First-principles data

| formula | space group | expt. | theory | G [GPa] | Young's modulus E [GPa] | ν | density [g/cm³] | bulk modulus [GPa] | universal anisotropy index A^U |
|---|---|---|---|---|---|---|---|---|---|
| monoclinic NdMoBO6 | P21/c | - | r²SCAN | 39.7 | 103 | 0.30 | 5.13 | 79.3 | 1.0 |
| monoclinic CaAlSiN3 | P21 | CaAlSiN3 (Cmc21): density 3.26 g/cm³ (Eu2+-activated phosphor) | r²SCAN | 101 | 256 | 0.27 | 3.25 | 182 | 0.29 |
| monoclinic Ti2Nb3Zn2 | C2/m | - | r²SCAN | 44.0 | 119 | 0.35 | 7.19 | 132 | 0.11 |
| CaLaNiZn | Amm2 | - | r²SCAN | 17.3 | 45.7 | 0.32 | 5.16 | 42.7 | 0.48 |
| half-Heusler LiAlSi | - | - | r²SCAN | 61.3 | 141 | 0.15 | 1.99 | 67.3 | 0.04 |
| monoclinic SmNi2B2 | C2/c | - | r²SCAN | 68.6 | 181 | 0.32 | 7.76 | 168 | 0.80 |
| tetragonal Y2Zn2Al | P4/mbm | - | r²SCAN | 38.3 | 96.8 | 0.26 | 5.16 | 67.3 | 0.93 |
| Sr2Pd6Sb3 | P-62m | - | r²SCAN | 26.6 | 72.0 | 0.35 | 8.07 | 82.6 | 0.27 |
| monoclinic PdAl3 | P21/m | PdAl3 (phase not stated): density 4.583 g/cm³ (X-ray) | r²SCAN | 40.6 | 109 | 0.34 | 4.98 | 104 | 4.0 |
| orthorhombic Cs2CuVS4 | Fddd | - | r²SCAN+rVV10 | 7.9 | 21.3 | 0.35 | 3.69 | 21.5 | 9.8 |
| Zr2VCo2 | Immm | - | r²SCAN | 45.2 | 124 | 0.37 | 7.40 | 165 | 0.61 |
| orthorhombic TiV4Al | Cmmm | - | r²SCAN | 71.7 | 181 | 0.26 | 5.21 | 127 | 0.47 |
| BaV10S16 | P-1 | - | r²SCAN | 39.9 | 98.7 | 0.24 | 3.80 | 61.5 | 0.24 |
| tetragonal Zn2GeTe4 | I-42m | - | r²SCAN+rVV10 | 20.0 | 50.3 | 0.26 | 5.60 | 34.3 | 1.1 |
| NaVOF4·H2O | Pna21 | - | r²SCAN | 10.8 | 27.6 | 0.28 | 2.67 | 19.6 | 0.28 |
| tetragonal Ca4Au3Bi | I4/mmm | - | r²SCAN | 24.7 | 63.7 | 0.29 | 7.89 | 50.5 | 0.06 |